Computed values

According to linear response in r²SCAN, Ti4MoAl (No. 65) has an electron-phonon mass enhancement parameter λ of 0.49.